formula, symmetry, case, method, remark, result
BaTi2O5, Pnma, +1.5% biaxial strain in the (100) plane, DFT (r2SCAN), -, directionally averaged hole effective mass (harmonic mean) 3.089 m0; total energy per atom referenced to zero strain 3.621 meV per atom; mean in-plane normal stress in the tension-positive convention 2.995 GPa
Rh₃Ti, Pm3̄m, +2.4% biaxial strain in the (110) plane, DFT-PBEsol, "doubtful: the k-mesh, or the interpolation on it, may be too coarse", density of electronic states g(E) within roughly 0.2 eV on either side of the Fermi level 0.986 states/eV per atom